Calculated properties

rhombohedral HfSnO3 (hafnium tin oxide) (R-3, rhombohedral) | vdW-DF-cx | computed difference between the minimum direct gap and the fundamental band gap of the freestanding monolayer: 0.35 eV | depth of the highest occupied state below the vacuum level in an isolated layer: 5.61 eV | vacuum level difference across the freestanding monolayer: 0.00 eV | computed band gap increase from bulk to freestanding monolayer: 1.20 eV | net sheet magnetisation of a free-standing layer: 0 μB per nm²
alpha-HfNI | rev-vdW-DF2 | computed difference between the minimum direct gap and the fundamental band gap of the freestanding monolayer: 0.00 eV | depth of the highest occupied state below the vacuum level in an isolated layer: 5.92 eV | vacuum level difference across the freestanding monolayer: 0.00 eV | computed band gap increase from bulk to freestanding monolayer: 0.10 eV | net sheet magnetisation of a free-standing layer: 0 μB per nm²